Task: estimate the DFT (r2SCAN) result for an In atom (bonded to 6 O; 3.70 Å from the defect) at interstitial H (charge -1; as a hydroxyl; nearest metals Zn at 2.5 Å, Zn at 2.7 Å, In at 2.7 Å, In at 3.0 Å and In at 3.0 Å) in amorphous oxide of In and Zn in the atomic ratio 2:1 (remark: such values missed their lab check, which had only other elements; a learned potential made the glass; the structure isn't a minimum in HSE06; it may ionize in a larger cell; metals trap two of the electrons, and in HSE06 such forms are almost never as stable as charge +1; includes a lasting rearrangement of the glass; the sign means little, as η is near 1).
Answer: ¹¹⁵In NMR quadrupolar coupling parameter C_Q -131 MHz and EFG asymmetry parameter η 0.99

Q: What does LAK on r²SCAN geometries give for an In atom (bonded to 6 O at 2.18 to 2.39 Å) in amorphous oxide of In and Ga in the atomic ratio 3:1 (defect-free, quenched sample 5) (remark: such values missed their lab check, which had only other elements; a learned potential made the glass)?
A: The ¹¹⁵In NMR quadrupolar coupling parameter C_Q is 176 MHz.

Task: estimate the DFT (r2SCAN) result for an In atom (with a share of the trapped electrons; neighbours O at 2.15, 2.18 and 2.33 Å; nearest metal In at 3.02 Å; 4.11 Å from the defect) at an O vacancy holding one H (charge -1; as H on metal; the missing O was bonded to 1 In, 1 Ga and 2 Zn; nearest metals Ga at 1.8 Å, Zn at 2.1 Å, In at 2.4 Å, Zn at 2.7 Å and Ga at 3.2 Å) in In-Ga-Zn oxide (amorphous, 3:2:1 metal atomic ratio) (remark: such values missed their lab check, which had only other elements; a learned potential made the glass; it may ionize in a larger cell; metals trap two of the electrons, and in HSE06 such forms are almost never as stable as charge +1; the sign means little, as η is near 1).
Answer: ¹¹⁵In NMR quadrupolar coupling parameter C_Q -223 MHz and EFG asymmetry parameter η 0.97

Q: What does HSE06 on r²SCAN geometries give for an In atom (bonded to 5 O; to 6 O without the defect; 2.56 Å from the defect) at an O vacancy (charge 0; the missing O was bonded to 2 In and 1 Zn; nearest metals In at 2.0 Å, Zn at 2.3 Å, In at 2.6 Å, Zn at 2.6 Å and In at 3.0 Å) in amorphous In-Ga-Zn oxide (In:Ga:Zn = 2:1:3) (remark: such values missed their lab check, which had only other elements; a learned potential made the glass; it may ionize in a larger cell)?
A: The ¹¹⁵In NMR quadrupolar coupling parameter C_Q is 284 MHz.

Task: estimate the r²SCAN with semicore states result for an In atom (bonded to 5 O at 2.04 to 2.29 Å) in amorphous oxide of In and Ga in the atomic ratio 2:1 (defect-free, quenched sample 5) (remark: such values missed their lab check, which had only other elements; a learned potential made the glass).
Answer: ¹¹⁵In NMR quadrupolar coupling parameter C_Q 271 MHz

Q: What does HSE06 on r²SCAN geometries give for an In atom (bonded to 6 O; 2.85 Å from the defect) at an O vacancy holding two H (charge +2; as one H on metal and a hydroxyl; the missing O was bonded to 1 In and 2 Ga; nearest metals Ga at 1.9 Å, In at 2.1 Å, Ga at 2.5 Å, In at 3.1 Å and Ga at 3.5 Å) in In-Ga-Zn oxide (amorphous, 2:3:1 metal atomic ratio) (remark: such values missed their lab check, which had only other elements; a learned potential made the glass)?
A: The ¹¹⁵In NMR quadrupolar coupling parameter C_Q is -269 MHz.

Q: What does LAK on r²SCAN geometries give for an In atom (neighbours O at 2.14, 2.14, 2.16, 2.18 and 2.34 Å; H at 2.04 Å; nearest metal In at 3.14 Å; 2.04 Å from the defect) at an O vacancy holding one H (charge +1; as H on metal; the missing O was bonded to 4 In; nearest metals In at 2.2 Å, In at 2.3 Å, In at 2.3 Å, In at 2.6 Å and In at 3.9 Å) in a-In2O3 (remark: such values missed their lab check, which had only other elements; a learned potential made the glass)?
A: The ¹¹⁵In NMR quadrupolar coupling parameter C_Q is 109 MHz and the EFG asymmetry parameter η is 0.72.

Q: What does DFT (r2SCAN) give for an In atom (bonded to 5 O; 3.02 Å from the defect) at interstitial H (charge +1; as a hydroxyl; nearest metals Ga at 2.7 Å, In at 2.7 Å, In at 2.8 Å, In at 2.9 Å and In at 3.0 Å) in In-Ga-Zn oxide (amorphous, 4:1:1 metal atomic ratio) (remark: such values missed their lab check, which had only other elements; a learned potential made the glass; includes a lasting rearrangement of the glass)?
A: The ¹¹⁵In NMR quadrupolar coupling parameter C_Q is 222 MHz and the EFG asymmetry parameter η is 0.74.

Q: What does LAK on r²SCAN geometries give for an In atom (bonded to 6 O at 2.05 to 2.43 Å) in amorphous In-Zn oxide (In:Zn = 1:3) (defect-free, quenched sample 6) (remark: such values missed their lab check, which had only other elements; a learned potential made the glass; the sign means little, as η is near 1)?
A: The ¹¹⁵In NMR quadrupolar coupling parameter C_Q is -205 MHz.

Task: estimate the HSE06 on r²SCAN geometries result for an In atom (bonded to 6 O; 2.99 Å from the defect) at interstitial H (charge -1; as a hydroxyl; nearest metals Zn at 2.5 Å, In at 2.6 Å, In at 2.9 Å, In at 2.9 Å and In at 3.0 Å) in amorphous In-Zn oxide (In:Zn = 5:1) (remark: such values missed their lab check, which had only other elements; a learned potential made the glass; it may ionize in a larger cell; metals trap two of the electrons, and in HSE06 such forms are almost never as stable as charge +1).
Answer: ¹¹⁵In NMR quadrupolar coupling parameter C_Q -247 MHz

Q: What does LAK on r²SCAN geometries give for an In atom (bonded to 5 O at 2.10 to 2.21 Å) (the lower in coupling of 2 such) in In-Ga-Zn oxide (amorphous, 10:1:1 metal atomic ratio) (defect-free, quenched sample 7) (remark: such values missed their lab check, which had only other elements; a learned potential made the glass; the sign means little, as η is near 1)?
A: The ¹¹⁵In NMR quadrupolar coupling parameter C_Q is -150 MHz.

Q: What does HSE06 on r²SCAN geometries give for an In atom (bonded to 6 O; 2.87 Å from the defect) at interstitial H (charge +1; as a hydroxyl; nearest metals Ga at 2.3 Å, Ga at 2.4 Å, Ga at 2.7 Å, Ga at 2.8 Å and In at 2.9 Å) in amorphous oxide of In and Ga in the atomic ratio 1:1 (remark: such values missed their lab check, which had only other elements; a learned potential made the glass)?
A: The ¹¹⁵In NMR quadrupolar coupling parameter C_Q is 161 MHz.

Task: estimate the HSE06 on r²SCAN geometries result for an In atom (with a share of the trapped electrons; neighbours O at 2.15, 2.15, 2.21, 2.26 and 2.29 Å; nearest metal Ga at 3.02 Å; 2.08 Å from the defect) at an O vacancy (charge 0; the missing O was bonded to 4 In; nearest metals In at 1.8 Å, In at 2.1 Å, In at 2.4 Å, In at 2.6 Å and In at 3.8 Å) in amorphous In-Ga-Zn oxide (In:Ga:Zn = 3:1:1) (remark: such values missed their lab check, which had only other elements; a learned potential made the glass).
Answer: ¹¹⁵In NMR quadrupolar coupling parameter C_Q 116 MHz and EFG asymmetry parameter η 0.36

Task: estimate the LAK on r²SCAN geometries result for an In atom (bonded to 6 O at 2.15 to 2.30 Å) in amorphous oxide of In and Zn in the atomic ratio 1:2 (defect-free, quenched sample 3) (remark: such values missed their lab check, which had only other elements; a learned potential made the glass).
Answer: ¹¹⁵In NMR quadrupolar coupling parameter C_Q 112 MHz